First-principles data

With PBEsol, we obtain for Ge transport along the (10-11)/[1-210] symmetric tilt grain boundary in hexagonal close-packed Ru (remark: the same calculation in r2SCAN missed its lab check) a segregation energy from the Ru lattice interior, most stable bulk site as reference (negative = stable segregation) of -0.72 eV. Calculations on Sc diffusion along the coincidence interface of Ru(0001) with Ti-terminated TiN(111) (16:13 surface unit cells, twist angle 13.9°, in-plane strain in TiN of 0.3% and 0.3%) with PBEsol (remark: the same calculation in r2SCAN missed its lab check; an idealized interface) yield a segregation energy from the Ru lattice interior, most stable bulk site as reference (negative = stable segregation) of -0.33 eV.